ScMg2Ni (space group Cmcm), (010) face; r2SCAN meta-GGA (remark: on (010), next to Mg and Sc); energy of H2's fragments side by side in r2SCAN -1.74 eV
Hf2Zr2N3 (space group R-3m), (10-17) face; RPBE (remark: on (10−17), next to Hf); barrier to splitting adsorbed N2 in RPBE 0.40 eV; energy of N2's fragments side by side in RPBE -5.23 eV
Ba12CaAu7 (space group R-3), (11-20) face; learned potential, on a structure that it relaxed and DFT didn't; adsorption energy of H by a learned potential, on a structure that it relaxed and DFT didn't -0.491 eV; adsorption energy of CO by a learned potential, on a structure that it relaxed and DFT didn't -0.96 eV; adsorption energy of H less that of CO by a learned potential, on a structure that it relaxed and DFT didn't 0.47 eV
Ni4Ga3Ge (space group R3); DFT (PBEsol); bulk modulus 166 GPa
AgZn2AlSe4 (space group I-4); HSE06 hybrid DFT; calculated least direct gap 2.09 eV; calculated band gap with spin-orbit coupling 1.98 eV
La2AsI2 (space group P-3m1); vdW-DF3-opt2; magnetic moment 0.00 μB per atom
ordered Hf0.75Zr0.25O2 (space group P1); HSE06 hybrid DFT; calculated least direct gap 6.06 eV
orthorhombic Y3Ge5; phonons alone in r²SCAN, at 300 K; mean free path of electrons at 300 K in r2SCAN 3.0 nm
CaScH5 (space group C2/c); HSE06 hybrid DFT; calculated band gap 2.13 eV
Ag4Zn3Al2 (space group P-1), (001) face, slab: large; r2SCAN meta-GGA; adsorption energy of OH by r2SCAN -0.83 eV
Bi(N3)3 (space group P-1), (010) surface; band alignment in G0W0 (on r²SCAN's bands); ionisation energy by G0W0 at the most stable face 8.27 eV; electron affinity by G0W0 4.32 eV
Ba7GeTa32O88 (space group P312); r2SCAN meta-GGA; volume 13.4 Å³ per atom
NbCuAl2 (space group P4/mmm), (111) face; r2SCAN meta-GGA; surface energy 2.08 J/m²
ZnNiGe2O6 (space group C2/c); r²SCAN+U; magnetic moment 0.00 μB per atom
BaMg5Ge2 (space group Immm); r2SCAN meta-GGA; density 3.46 g/cm³; energy above competing phases 27 meV/atom; cohesive energy 2.65 eV/atom; states at Fermi level 0.23 per eV per atom
LaScTe3 (space group Pnma); HSE06 hybrid DFT; magnetic moment 0.00 μB per atom